Calculated properties

Crystal, System, Theory, Remark, Result
hydrogen-terminated silicon (110) with one Si-H bond per top-layer atom, "etch step (*Si)(*SiH)2SiF + H2O(g) → (*SiH)2SiF(OH) + *SiH (H2O breaking the Si-Si back bond), 1.25 nm² cell", rev-vdW-DF2//r2SCAN+rVV10, not checked against measurements, energy change on adsorption of the intact reactant (negative if bound) -0.22 eV; reaction energy ΔEr (product relative to isolated reactants) -0.50 eV
"hydroxylated monoclinic HfO2(-111) surface with terminal and bridging OH densities of 2.3 and 2.3 nm⁻², respectively", "reaction O-H* + HfBr4 → O-HfBr3* + HBr (first ligand exchange), 1.31 nm² cell", r2SCAN+rVV10, not checked against measurements, "energy of adsorption before reaction, with negative values for bound states -2.83 eV"
α-quartz SiO2(0001) with 9.7 geminal silanols per nm², "etch step (*O)2SiF2 + MeOH(g) → (*O)SiF2(OCH3) + *OH (MeOH breaking the Si-O back bond), 1.44 nm² cell", HSE06-D3(BJ)//r2SCAN+rVV10 with a CCSD(T) cluster correction, not checked against measurements, energy change on adsorption of the intact reactant (negative if bound) -0.78 eV; reaction energy ΔEr (product relative to isolated reactants) -0.17 eV
"hydroxylated α-Al2O3(0001), with 15.3 bridging OH per nm²", "reaction O-H* + SiMe3(NHSiMe3) → O-SiMe3* + SiMe3(NH2) (first ligand exchange), 1.37 nm² cell", ωB97M-V//r2SCAN+rVV10, not checked against measurements, "energy of adsorption before reaction, with negative values for bound states -0.86 eV; energy of reaction between isolated reactants and isolated products -0.31 eV; reaction energy from separated reactants to separated products, best site found -0.45 eV; energy of the adsorbed products relative to the separated reactants, before desorption -1.02 eV; desorption energy of the volatile product 0.72 eV"
otherwise hydrogen-covered silicon (110) surface, "reaction GeH4(g) → GeH3* + H* (dissociative adsorption) at two bonded surface atoms (bare Ge and bare Ge), 1.25 nm² cell", RPBE//r2SCAN+rVV10, not checked against measurements, "energy of adsorption before reaction, with negative values for bound states 0.17 eV; ΔE_rxn from the separated reactants to the product -1.05 eV"
H-terminated Ge(100)-(2×1) with one H per dimer atom, "reaction Ge-H* + InMe3 → Ge-InMe2* + CH4 (ligand exchange on a hydrogen-ended surface), 1.28 nm² cell", RPBE//r2SCAN+rVV10, not checked against measurements, "energy of adsorption before reaction, with negative values for bound states 0.36 eV; energy of reaction between isolated reactants and isolated products -0.97 eV; energy of the adsorbed products relative to the separated reactants, before desorption -0.93 eV; desorption energy of the volatile product -0.04 eV"
"H-covered InP(001), 2×2 reconstructed", "reaction Al(CH3)3(g) + H* → Al(CH3)2* + CH4(g) (exchange with a surface group; the molecule's C atom bonds to the surface group's H atom, and the rest of the molecule stays on the surface) at a surface P atom, one H on each dimer, 1.39 nm² cell", rev-vdW-DF2//r2SCAN+rVV10, not checked against measurements, "energy of adsorption before reaction, with negative values for bound states -0.97 eV; energy of reaction between isolated reactants and isolated products -0.93 eV; energy of the adsorbed products relative to the separated reactants, before desorption -1.10 eV; desorption energy of the volatile product 0.17 eV"
"hydrogen-covered Si(001)-(2×1) surface, apart from the reaction site, with one gallium atom in the nearest equivalent top-layer site that has no bond to the reaction site", "reaction B2H6(g) → BH3* + BH3(g) (dissociative adsorption) at the two atoms of one dimer (bare Si and bare Si), no H on Ga, 2.36 nm² cell", HSE06-D3(BJ)//r2SCAN+rVV10, not checked against measurements, "energy of adsorption before reaction, with negative values for bound states -0.53 eV; energy of reaction between isolated reactants and isolated products -0.12 eV"
"hydroxylated monoclinic ZrO2(001), with 7.5 bridging OH per nm²", "etch step *Zr + *OH + HCl(g) → *Zr-Cl + H2O(g) (HCl turning OH into H2O), 1.07 nm² cell", rev-vdW-DF2//r2SCAN+rVV10, not checked against measurements, "energy change on adsorption of the intact reactant (negative if bound) -0.36 eV; E(separated products) − E(separated reactants) 0.17 eV; ΔE_rxn (separated reactants → separated products, best site found) 0.02 eV; reaction energy before product desorption (relative to isolated reactants) -0.84 eV"
"adsorbate-free NiSi(010) (space group Pnma, shortest lattice parameter b)", "etch step HCl(g) → Cl (on 2 Ni) + H (on 1 Si) (HCl breaking its H-Cl bond), 1.13 nm² cell", RPBE//r2SCAN+rVV10, "not checked against measurements; the surface is metastable, as it has a lower form", energy of adsorption before the reaction step (negative if bound) 0.09 eV; ΔE from the separated reactants to the product -0.90 eV